* monoclinic In$_6$Ga$_3$BP$_4$As$_6$ [C2, no. 5]: DFT (PBEsol) (remark: doubtful: it relaxed to a cell whose proportions differ from the given one's by over 8%) enthalpy of mixing ΔH$_{mix}$ from the Imm2 end members In$_3$Ga$_2$P$_2$As$_3$ and In$_3$B$_2$P$_2$As$_3$ -3.531 meV atom⁻¹